Simulation summary

formula; case; functional; remark; ⁹¹Zr anisotropic hyperfine coupling constant b (A∥ = a + 2b) [MHz]
monoclinic ZrO2; La incorporated on the Zr sublattice adjacent to Ta incorporated on the Zr sublattice, charge +1, spin 1/2, about C1 symmetry, nucleus: Zr with 7 O at 2.03 to 2.27 Å, 2.27 Å from the atom with the most spin; PBEsol on HSE06 geometries; "hardly checked against measurements for such a metal; a lower, rearranged state exists; the isotropic part lacks core polarization"; 0.23